## low-density amorphous InGaZnO₄ (5.24 g/cm³), Zn atom (bonded to 3 O; 2.88 Å from the defect) at interstitial H (charge +1; as a hydroxyl; nearest metals Ga at 2.4 Å, Zn at 2.7 Å, Zn at 2.9 Å, Zn at 2.9 Å and Ga at 3.1 Å)
DFT (r2SCAN) results
remark: not checked against measurements; a learned potential made the glass; without the cell's charged background, about 0.2 eV higher per unit of positive charge; with the core hole its sign may differ
Zn 1s binding energy shift in the initial-state approximation, relative to the Zn mean in the pristine film: 0.69 eV
Zn 1s binding energy shift without final-state effects, relative to the same atom in the absence of the defect: 0.24 eV